According to r2SCAN, Cu5ZnIn2 (P4/mmm, no. 123) has a bulk modulus B of 122 GPa.
At the r2SCAN level, CaLa2YRh (P4/mmm, no. 123) shows a bulk modulus B of 43 GPa.
At the r2SCAN level, CsXeF7 (P2_13, no. 198) shows a bulk modulus B of 16 GPa.
According to r2SCAN, Dy2Zn(SO4)2(TeO3)2 (P-1, no. 2) has a bulk modulus B of 53 GPa.
According to r2SCAN+U, LaCo3O6 (C2/m, no. 12) has a bulk modulus B of 163 GPa.
At the r2SCAN level, CaSn3S4 (Cmmm, no. 65) shows a bulk modulus B of 59 GPa.
According to r2SCAN, PdCu4Zn (C2/m) has a bulk modulus B of 159 GPa.
At the r2SCAN level, La5Sn3I (P63/mcm) shows a bulk modulus B of 52 GPa.
At the r2SCAN level, La2Ir3Al (R-3m) shows a bulk modulus B of 148 GPa.
According to r2SCAN, Sr2NiAuAs2 (P-6m2) has a bulk modulus B of 68 GPa.
At the r2SCAN level, AgMg(CO3)2 (P-1, no. 2) shows a bulk modulus B of 94 GPa.
At the r2SCAN level, ordered Ta0.5Nb0.5W3 (Cmmm, no. 65) shows a bulk modulus B of 287 GPa.
At the r2SCAN level, CaFeRhP2 (I-4m2, no. 119) shows a bulk modulus B of 93 GPa.
According to r2SCAN, YMgPd6 (P4/mmm, no. 123) has a bulk modulus B of 138 GPa.
At the r2SCAN level, Sc4CoAl3 (P4/mmm) shows a bulk modulus B of 85 GPa.
At the r2SCAN+rVV10 level, Cs(NH3)OH (P2_1/c, no. 14) shows a bulk modulus B of 25 GPa.
At the r2SCAN+rVV10 level, La6P2OSe3 (C2/m) shows a bulk modulus B of 80 GPa.
According to r2SCAN+rVV10, BiNiIn2S6 (P2_1/m, no. 11) has a bulk modulus B of 40 GPa.
According to r2SCAN, TaNb2Co9 (R-3m, no. 166) has a bulk modulus B of 243 GPa.
At the r2SCAN+U level, CoHfF6 (R-3, no. 148) shows a bulk modulus B of 12 GPa.
At the r2SCAN level, Co2Al (Cmcm, no. 63) shows a bulk modulus B of 171 GPa.
At the r2SCAN level, Ru3Al2Ge (Cmmm, no. 65) shows a bulk modulus B of 231 GPa.
At the r2SCAN level, Sc2ZrP2 (P4/mbm, no. 127) shows a bulk modulus B of 108 GPa.
At the r2SCAN level, NbBe12 (I4/mmm) shows a bulk modulus B of 137 GPa. In the lab, NbBe12 (I4/mmm) shows a bulk modulus of 177 GPa (D2b).
At the r2SCAN level, KPdPaS3 (Cmcm, no. 63) shows a bulk modulus B of 41 GPa.
At the r2SCAN+U level, TaVO4 (I41md) shows a bulk modulus B of 231 GPa.
According to r2SCAN+rVV10, Ba2CuO2I (P21/m) has a bulk modulus B of 33 GPa.
At the r2SCAN level, Sr6MgAl2 (Immm) shows a bulk modulus B of 19 GPa.
At the r2SCAN level, Pb2O(SO4) (C2/m, no. 12) shows a bulk modulus B of 45 GPa.
At the r2SCAN level, CsPaTeO6 (Imma, no. 74) shows a bulk modulus B of 96 GPa.
According to r2SCAN, huntite (CaMg3(CO3)4) has a bulk modulus B of 110 GPa.
According to r2SCAN, Ca2CuO2Cl2 (I4/mmm, no. 139) has a bulk modulus B of 57 GPa.